DFT results

Q: What does r2SCAN with HSE06 band edges give for the Sb_Cu defect in cuprite copper(I) oxide (with chemical potentials relative to the elements of 0 eV for Sb and 0 eV for Cu) (remark: not converged with the cell's size; not checked against measurements)?
A: The formation energy in the +2 charge state with the Fermi level at the valence band maximum is -0.36 eV, the formation energy in the +1 charge state with the Fermi level at the valence band maximum is 0.19 eV, the formation energy in the 0 charge state with the Fermi level at the valence band maximum is 1.24 eV, the formation energy in the -1 charge state with the Fermi level at the valence band maximum is 2.99 eV, the formation energy in the -2 charge state with the Fermi level at the valence band maximum is 4.92 eV and the formation energy with the Fermi level at midgap is 1.21 eV.